* CaLa2SnN (P2/m, monoclinic), titanium on the tin site (Ti_Sn), 1 out of 6: HSE06 density of states within about 0.4 eV of the Fermi level 0.354 states/eV per atom, spin polarisation near the Fermi level -19.99 %, net spin moment of the cell 5.047 μB, largest spin moment on one atom 2.532 μB
* Ca2Mg3Ir (P6_3/mmc, hexagonal), zirconium on the calcium site (Zr_Ca), 1 out of 12: HSE06 density of states within about 0.4 eV of the Fermi level 0.495 states/eV per atom
* Ca2CdAsBi (Cmc2_1, orthorhombic), (110) slab, 8.6 Å thick: HSE06 mean distance to the nearest neighbour 2.776 Å, distance between the film's outermost nuclei 7.974 Å, shortest distance between two atoms 2.633 Å
* BaSr3Pd (Pm-3m, cubic), silver on the palladium site (Ag_Pd), 12.5% Ag substitution: r2SCAN density of states within about 0.4 eV of the Fermi level 0.839 states/eV per atom
* pilsenite (Bi4Te3), (11-20) slab, 9.0 Å thick: PBEsol electron affinity 4.05 eV
* ZnFePO5 (P-1, triclinic), neutral iron vacancy (V_Fe) (site 1 of 2), relative to the pure elements, supercell of 32 atoms: r2SCAN defect formation energy 5.07 eV
* RhCu2Al4 (Cmmm, orthorhombic), neutral aluminum vacancy (V_Al) (12-fold site), relative to the pure elements, supercell of 42 atoms: r2SCAN+D3(BJ)-ATM (remark: doubtful) defect formation energy 2.07 eV
* PtAlO4 (I41md): AM05 density of states within about 0.4 eV of the Fermi level 0.448 states/eV per atom
* Ba2InPbP (P21/m), (010) surface, 4.7 Å film: r2SCAN surface energy 0.49 J/m2
* Hf2Mn3Fe (P6_3/mmc, hexagonal), (10-10) slab, 12.5 Å thick: PBEsol work function 3.89 eV
* ordered In0.25Al0.5Ga0.25P0.5Sb0.5 (P1, triclinic): PET-OMAD-S (machine-learned potential) shear modulus (Hill average) 30.87 GPa, Young's modulus (Hill average) 79.20 GPa, highest zone-centre vibration of the computed cell 418.3 cm⁻¹, energy of mixing from InGa3P2Sb2 and InAl3P2Sb2 in the C2 structure 2.590 meV/atom, Poisson's ratio (Hill average) 0.283, Vickers hardness (empirical estimate) 4.662 GPa
* SrPd2Al (R-3m, rhombohedral): PBEsol lowest optical phonon at the zone centre (negative if imaginary) 83.55 cm⁻¹
* Mg5Ni (P-62m, hexagonal), tin on the magnesium site (Sn_Mg) (next to 10 Mg and 2 Ni), 1 out of 30: PBEsol density of states within about 0.4 eV of the Fermi level 0.405 states/eV per atom
* Co2Ni2Cu3 (R-3m): PBEsol bulk modulus 203 GPa
* Ti6Mo2AlCo3 (Cmmm): PBEsol energy of formation -0.30 eV/atom
* Sc2CrSbO8 (Cmmm, orthorhombic), neutral antimony-on-scandium antisite (Sb_Sc), 24 atoms per supercell: r2SCAN calculated gap between filled and empty levels 0.215 eV
* NbSn (Cmcm, orthorhombic), (001) slab, 17.7 Å thick: optB88-vdW density of states within about 0.2 eV of the Fermi level 0.583 states/eV per atom
* SrBi2O4 (R-3m, rhombohedral), tin on the bismuth site (Sn_Bi), 1 out of 8: r2SCAN+D3(BJ) (remark: doubtful: the moment doesn't fit the electron count, so bands are partly filled on this k-mesh) net spin moment of the cell 0.556 μB, largest spin moment on one atom 0.044 μB
* KFeMo2O8 (P-3m1, trigonal), neutral oxygen vacancy (V_O) (1-fold site), relative to the pure elements, supercell of 36 atoms: PBEsol defect formation energy 4.11 eV
* ordered K0.5Li0.5NbO3 (R3, rhombohedral): SevenNet-0 (machine-learned potential) bulk modulus 43 GPa
* Ni6Cu3Sn2Sb (P-3m1, trigonal): r2SCAN density of states within about 0.4 eV of the Fermi level 0.525 states/eV per atom
* Sc3IrO (R-3c), (10-10) surface, 7.0 Å film: PBEsol work function 3.17 eV
* CrCo5 (C2/m, monoclinic): MACE-MPA-0 (machine-learned potential) shear modulus (Hill average) 117.7 GPa, Young's modulus (Hill average) 297.7 GPa, Poisson's ratio (Hill average) 0.265, longitudinal speed of sound in a polycrystal 6.447 km/s, transverse speed of sound in a polycrystal 3.646 km/s, elastic Debye temperature 545.5 K
* Ta5NbC6 (P-3m1), neutral Ta vacancy (site 2 of 3), 48-atom cell: BEEF-vdW density of states within about 0.4 eV of the Fermi level 0.305 states/eV per atom